At the HSE06 on r2SCAN+rVV10 geometries level, Ca-doped polar orthorhombic ZrO2 (Pca2₁) with Ca on 6.25% of cation sites and charge-compensating vacancies on 3.12% of O sites (clamped to the polar phase's (111) plane at 0% biaxial strain, in its own lowest orientation, one quasi-random Zr30Ca2O62 cell) (remark: not checked against measurements; the polar phase is strongly distorted; the best-oriented polar phase is strongly distorted) shows an energy relative to the polar orthorhombic Pca2_1 film of 0.0 meV per formula unit. According to rev-vdW-DF2, the transition state for diffusion of N into the Si/Ti-terminated Ti5Si3(0001) surface (2.1 N atoms/nm², between its most stable site up to 2.15 Å deep and that 2.15 to 4.3 Å deep) has a vibrational wavenumber of N in the frozen host (lower of two modes normal to the path) of 394 cm⁻¹ and an upper transverse-mode frequency of nitrogen in the rigid-lattice approximation of 708 cm⁻¹.